We ran DD-r2SCAN on a H_i center in ZnSe (total magnetic moment 0 μB for q = +1 and 1 μB for q = 0) (remark: a lower electronic state was found; one charge is never the lowest (negative U); such values missed their lab check) and found that its relaxation energy in charge state +1, from the equilibrium geometry of charge state 0 is 2.85 eV.

We ran optB86b-vdW on r2SCAN geometries on Pd diffusion via vacancies in AlIr [Pm-3m] (on the Al sublattice, in a pair with one Al vacancy) (remark: not checked against measurements; may not be converged with the cell's size) and found that its binding energy of the solute–vacancy pair (positive values mean binding) is -0.34 eV.

When an O atom (bonded to 1 In and 2 Ga; 3.88 Å from the defect) at an O vacancy (charge +2; the missing O was bonded to 1 In and 2 Ga; nearest metals Ga at 2.1 Å, Ga at 2.2 Å, In at 2.8 Å, In at 3.4 Å and In at 3.5 Å) in amorphous In-Ga-Zn oxide (In:Ga:Zn = 3:1:1) is calculated with r2SCAN meta-GGA (remark: not checked against measurements; a learned potential made the glass; without the cell's charged background, about 0.2 eV higher per unit of positive charge; with the core hole its sign may differ), the ΔEB(O 1s, initial state) with respect to the pristine-film O average is -0.20 eV and the initial-state O 1s core-level shift (CLS) from the same atom's binding energy in the pristine structure is 0.35 eV.

When a Cu_C center in 3C-SiC (neutral charge state, spin magnetic moment 3 μB) is calculated with r2SCAN + T-matrix (remark: not checked against measurements; leaves out scattering by the defect's spin or reorientation), the frequency of the lowest phonon-scattering resonance, sharp or broad, determined from scattering phase shifts is 4.2 THz.

When interstitial Pt in cubic Sc2O3 [Ia-3] is calculated with HSE06 hybrid DFT (remark: a further charge may be stable; a lower state may be missing; this method missed its lab check), the highest stable defect charge state is 4 e.

We ran ωB97X-D3(BJ) on the reactant-side complex (gas-phase protolysis, Ta(CH3)3Cl2 + PH3 → Ta(CH3)3(PH2)Cl + HCl) (total electron spin 0) and found that its Ta–Cl distance (bond broken in the reaction) is 2.38 Å, its Mayer bond order of the Ta–Cl bond broken in the reaction is 1.02, its H–P distance (bond broken in the reaction) is 1.41 Å, its Mayer bond order of the H–P bond broken in the reaction is 0.96, its Ta–P distance (bond formed in the reaction) is 2.60 Å and its Ta-P MBO (bond formed on reaction) is 0.65.

We ran LAK on r2SCAN geometries on an O atom (bonded to 3 Ga; 2.73 Å from the defect) at interstitial H (charge +1; as a hydroxyl; nearest metals Ga at 2.5 Å, In at 2.6 Å, In at 2.9 Å, Ga at 3.1 Å and Ga at 3.2 Å) in amorphous In-Ga-O with In:Ga = 1:1 (remark: such values missed their lab check; a learned potential made the glass) and found that its ¹⁷O quadrupolar coupling constant C_Q is 3.66 MHz.

When the band of the symmetric C-H stretch of CH2 bonded to C and Ir (mixed with the antisymmetric C-H stretch of CH3 bonded to C; one mode per cell) at the reacting site before the step Et* + H* → C2H6 (earlier: C2H6 dissociates at a bond to H) on bare Ir(111) (1.0 nm² cell) is calculated with rev-vdW-DF2, the d_avg of the bonds involved in the stretching mode is 1.102 Å.

When the reaction O-SiH2(NEt2)* + OH → O-SiH(NEt2)(OH)* + H (ligand's substitution by a radical; following O-H* + SiH2(NEt2)2 → O-SiH2(NEt2)* + HNEt2; the grafted Si is bonded to one O of the surface) on α-cristobalite SiO2(101) with 4.9 single silanols per nm² (1.63 nm² cell) is calculated with ωB97M-V//r2SCAN+rVV10 with a CCSD(T) cluster correction (remark: not checked against measurements; includes a rearrangement after desorption), the desorption energy of the gaseous product is -0.40 eV.

We ran transition-state theory on RPBE with r2SCAN+rVV10's prefactor on a single Cu adatom on Al(111) with Mg in a quarter of its top layer (remark: not checked against measurements; the added element's arrangement is assumed; the prefactor is assumed, and may be tenfold off) and found that its kex per path, adatom ↔ surface atom (T = 25 °C) is 3.1e+07 s⁻¹, its kex per path, adatom ↔ surface atom (T = 100 °C) is 3.2e+08 s⁻¹, its kex per path, adatom ↔ surface atom (T = 250 °C) is 4.7e+09 s⁻¹ and its kex per path, adatom ↔ surface atom (T = 400 °C) is 2.1e+10 s⁻¹.

When a Pb_Ga center in beta-Ga2O3 (charge 0, spin 1/2, on the Ga site with 6 O at a mean 2.00 Å, about Cs symmetry, nucleus: Pb with 6 O at 2.19 to 2.35 Å, part of the defect and with the most spin) is calculated with HSE06 hybrid DFT (remark: this charge is never the stable one; the isotropic part lacks core polarization), the principal ²⁰⁷Pb hyperfine coupling constant of smallest magnitude is 40015 MHz, the intermediate principal value of the ²⁰⁷Pb hyperfine tensor, ordered by magnitude is 40043 MHz and the ²⁰⁷Pb hyperfine tensor eigenvalue largest in absolute value is 40054 MHz.

When aqueous Si-N bond scission in SiF3-NHSiF3 (a cluster representing silicon nitride) by HF in the presence of H3O⁺ (3 extra explicit H2O, [preassociated etchant] = 1 M, associative mechanism) is calculated with LC-ωPBE-D3(BJ)/SMD//B3LYP-D4 (remark: this method missed its lab check; rough, as its top isn't a saddle; ωB97M-V's Si-N barriers are far below those from measured etch rates), the Gibbs free energy barrier at 25 °C (largest rise from the reactants or any preceding minimum) is 33.3 kJ/mol and the base-10 logarithm of the per-bond Eyring rate in s⁻¹ at 25 °C and a pre-associated etchant concentration of 1 mol L⁻¹ is 7.0.